## KLi2LaBr6 (R3)
HSE06 results
computed minimum direct energy gap: 5.740 eV

## Cs2Zn2AsP (P-6m2)
r2SCAN results
V/N: 29.6 A^3/atom

## Al2Ga2STe5 (Cm)
HSE06 results
computed minimum direct energy gap: 0.972 eV

## ZrNb9 (P4/mmm)
PBEsol results
V/N: 17.9 A^3/atom